Compound	System	Functional	Maximum F-Ti-N angle [deg]
gaseous TiF3(NH2)⁻	doublet, anion of: amidotrifluorotitanium	ωB97X-D3(BJ)	109